DFT results

compound; symmetry; case; functional; remark; result
BiScTe₃; R3m; -; r²SCAN with spin–orbit coupling; The undoped crystal's own electrons and holes change the coefficient by 10 μV/K or more up to 10¹⁹ per cm³ at 300 K, up to 10¹⁹ at 600 K and up to 10²⁰ at 900 K, and the second set's often at heavier doping and lower temperature too. Those values hang on the gap, and on giving electrons and holes the same relaxation time. r2SCAN usually makes a gap too narrow. HSE06 gives these bands a gap of 0.02 eV; intrinsic S at T = 900 K (DOS scattering model) 8 μV K⁻¹
Pd₅CuAu₆; Cmmm; -; r2SCAN; -; electric field gradient asymmetry η at the copper nucleus 0.11
La4IrPt; C2/m; 193Ir Mössbauer spectrum; r2SCAN; -; "QS(Ir) -6.35 mm/s; Ir-site V_zz -37.7 ×10²¹ V/m²; electric field gradient asymmetry η at the iridium nucleus 0.75"
tetragonal BiOCl; P4/nmm; Pb on Bi's site, in the growth that favours it most; r²SCAN+rVV10 with HSE06 band edges; -; defect formation energy ΔH_D,q (q = +1, E_F = E_V) 0.26 eV
Mg₂(BO₃)F; Pnma; S_F defect, in the growth that favours it most; r²SCAN with HSE06 band edges; further charges may be stable; defect formation energy ΔH_D,q (q = +2, E_F = E_V) 0.68 eV
KCd(NO₂)₃; R3; -; r2SCAN; -; valence-band Fröhlich constant 9.80
rhombohedral NaErS₂(0001)/hexagonal ZnS(0001)A [4H polytype] heterojunction; -; -; r²SCAN+rVV10 with HSE06 band edges; 4f levels left out; "valence-band edge of the film above that of the substrate -0.16 eV; conduction-band edge of the film above that of the substrate -0.47 eV"
FrRbAs3; Fmmm; -; r²SCAN+rVV10 shifted to the HSE06 gap; -; n at 589 nm 1.51